First-principles data

Crystal & Symmetry & Case & Functional & Remark & Result \\
\hline
IrIn2 & No. 12 & - & DFT (PBEsol) & - & lowest zone-center optical phonon frequency (negative if imaginary) 78.54 cm⁻¹ \\
YZnSi & I41md & - & DFT-LDA & - & formation enthalpy -0.70 eV atom⁻¹ \\
Sr2MgSbAs & No. 36 & - & WC & - & formation enthalpy -1.11 eV atom⁻¹ \\
Cd3Zn2SSe4 & No. 160 & - & Stillinger-Weber (force field) & - & Voigt–Reuss–Hill shear modulus 31.88 GPa; E_VRH 81.33 GPa; second-order elastic constant C11 113.7 GPa; second-order elastic constant C12 41.09 GPa; second-order elastic constant C13 33.88 GPa; second-order elastic constant C33 100.5 GPa \\
Al2BP3 & No. 44 & biaxial ε_∥ = +1.5%, (001) plane & SOGGA11 & - & elastic strain energy 3.842 meV/atom; average in-plane stress (σ_xx + σ_yy)/2 (tensile > 0) 2.400 GPa \\
ZrNb2Al & P4/mmm & - & DFT (PBEsol) & - & average volume per atom 18.1 A^3/atom \\
Ba2Ga4Te5Se3 & No. 6 & - & PET-OMat-S (machine-learned potential) & - & average volume per atom 34.5 A^3/atom \\
Au2Al2SeS3 & Cm & - & WC & doubtful & harmonic mean of the directional hole effective masses 0.605 m0 \\
B7P2As3Sb2 & No. 160 & biaxial ε_∥ = +3.6%, (11-20) plane & GFN1-xTB (tight binding) & - & calculated minimum vertical band gap 0.630 eV \\
K6Zn3O & No. 12 & - & MACE-MPA-0 (machine-learned potential) & - & formation enthalpy -0.25 eV atom⁻¹ \\
Hf2TiFe6Sn3 & No. 71 & - & r2SCAN meta-GGA & - & mean Hf–neighbor distance (8 nearest neighbors) 2.661 Å \\
Ba2SrZn2 & No. 164 & - & DFT (PBEsol) & - & second-order elastic constant C33 25.36 GPa; second-order elastic constant C44 11.95 GPa; Drude plasma energy ħω_p averaged over directions 3.121 eV; ω_p (basal plane) 3.013 eV; Drude plasma frequency for light polarized along c 3.327 eV; ⟨ρλ⟩ (orientational average) 17.03 10⁻¹⁶ Ω m² \\
InSeI & C2/m & - & DFT-LDA & doubtful: it relaxed to a cell whose proportions differ from the given one's by over 8% & lowest zone-center optical phonon frequency (negative if imaginary) 24.13 cm⁻¹ \\
BaVNiAs2 & No. 119 & - & r2SCAN meta-GGA & - & formation enthalpy -0.89 eV atom⁻¹ \\
AuIn4 & No. 68 & - & TASK & - & calculated E_gap 0.00 eV \\
VPt2S6 & No. 12 & - & r2SCAN+D3(BJ) & doubtful: the run may have ended in a false, metastable or unconverged electronic or spin state & mean density of states in a window of roughly ±0.2 eV centred on E_F 0.307 states/eV per atom; spin polarization around the Fermi energy 66.74 %; largest on-site spin moment 1.145 μB \\
BeZn3SeTeS2 & Pmm2 & - & DD-RSH-CAM & - & calculated minimum vertical band gap 2.454 eV \\
indium(II) telluride-II & - & - & HSE06 hybrid DFT & - & mean density of states in a window of roughly ±0.2 eV centred on E_F 0.438 states/eV per atom; ⟨v_F⟩ 10.48 10⁵ m/s \\
Nb2Hf2GeSi & P4mm & - & r2SCAN meta-GGA & - & mass density 9.983 g/cm³; mean nearest-neighbour distance 2.657 Å; lattice constant a 3.790 Å; c-axis length 7.451 Å; mean bond length between the Hf site and its 8 nearest neighbours 2.742 Å \\
YAgSn2S4 & No. 10 & uniaxial [001] strain of -2% & DFT (PBEsol) & doubtful & mean clamped-ion dielectric constant 13.54; direction-averaged n(0) 3.680 \\
Sr2Sb2O2S3 & No. 12 & - & BEEF-vdW & - & harmonic mean of the directional hole effective masses 0.579 m0; Voigt–Reuss–Hill shear modulus 19.52 GPa; E_VRH 50.88 GPa; Poisson's ratio (Voigt–Reuss–Hill average) 0.303; longitudinal acoustic velocity (polycrystalline average) 3.952 km/s \\
CsKCa2As2 & No. 99 & - & DD-r2SCANH & - & calculated minimum vertical band gap 2.697 eV \\
Mg2CdZnO4 & No. 115 & - & r2SCAN meta-GGA & - & lowest zone-center optical phonon frequency (negative if imaginary) 78.89 cm⁻¹; average lattice thermal conductivity at 300 K 22.94 W/(m K); basal-plane (⊥ c) lattice thermal conductivity at T = 300 K 28.86 W/(m K); lattice thermal conductivity in the c direction at 300 K 11.10 W/(m K); isotopically pure lattice thermal conductivity κ_pure at 300 K, averaged over x, y and z 24.49 W/(m K) \\
Cu2HgGeSe2Te2 & No. 42 & biaxial ε_∥ = -0.8%, (010) plane & PET-OMAD-S (machine-learned potential) & - & average volume per atom 25.1 A^3/atom \\